Calculations on the band of the Si-O stretch of OH bonded to Hf and Si (one mode per cell) at the reacting site after the step O-HfCl3* + glycol → O-HfCl2(OCH2CH2OH)* + HCl (earlier: HfCl4 binds at O-H and loses Cl as HCl) on OH-terminated α-cristobalite SiO2(101) with 4.9 single Si-OH groups per nm² (simulation cell of 1.6 nm²) with PBEsol (remark: another conformer than in r2SCAN+rVV10; the product may have lower forms) yield an avg. bond length (stretching bonds) of 1.685 Å.
With rev-vdW-DF2, we obtain for the band of the symmetric Si-O stretch of O bonded to Ga and Si (mixed with the bend of OH bonded to Ga and In; Ga-O stretch of O bonded to Ga and Si; one mode per cell) at the reacting site after the step O-H* + O-SiH3* → (O)2SiH2* + H2 (earlier: SiH3(NiPr2) binds at O-H and loses NiPr2 as HNiPr2) on amorphous InGaZnO4 slab bearing 6.9 OH per square nanometer of surface (simulation cell of 1.2 nm²) (remark: one small patch, and a learned potential made the glass; the product may have lower forms) an avg. bond length (stretching bonds) of 1.644 Å.